First-principles data

crystal & case & theory & remark & result \\
\hline
cluster of 6 Ti atoms on adsorbate-free Si(100) in the p(2×2) buckled-dimer reconstruction & lowest form found, unreacted with the surface & PBEsol & the same calculation in r2SCAN+rVV10 missed its lab check; an atom lies within the surface; the intact adatom is only metastable; a larger cell may hold a lower, longer shape; rests on an intact structure that is metastable against reacting with the surface; a cluster fell apart in this method; the flat form isn't level & island binding energy per atom with respect to well-separated adatoms (> 0 if bound) -0.10 eV; energy to remove one atom from the cluster as an isolated adatom 0.06 eV \\
cluster of 4 Mg atoms on the bare RuO$_2$(110) surface & lowest form found, unreacted with the surface & RPBE & the same calculation in r2SCAN+rVV10 missed its lab check; rests on an intact structure that is metastable against reacting with the surface; the slab's magnetism may be an artefact & island binding energy per atom with respect to well-separated adatoms (> 0 if bound) -0.02 eV; energy to remove one atom from the cluster as an isolated adatom 0.09 eV; energy per atom relative to the bulk metal -1.16 eV; cluster binding energy per atom with respect to atoms in vacuum (> 0 if bound) 2.49 eV; fragmentation energy into adsorbed clusters of 2 and 2 atoms -0.29 eV \\
cluster of 2 Nb atoms on the bare TaC(100) surface & lowest form found, unreacted with the surface & r2SCAN+rVV10 & this method missed its lab check & island binding energy per atom with respect to well-separated adatoms (> 0 if bound) 0.92 eV; energy to remove one atom from the cluster as an isolated adatom 1.84 eV; energy per atom relative to the bulk metal 1.51 eV; cluster binding energy per atom with respect to atoms in vacuum (> 0 if bound) 5.25 eV \\
Mo_3 cluster on the clean m-ZrO$_2$($\bar{1}$11) surface & lowest form found, unreacted with the surface & r2SCAN+rVV10 & this method missed its lab check; a much lower form may have been missed; rests on an intact structure that is metastable against reacting with the surface; the flat form isn't level & island binding energy per atom with respect to well-separated adatoms (> 0 if bound) 1.83 eV; energy to remove one atom from the cluster as an isolated adatom 2.69 eV \\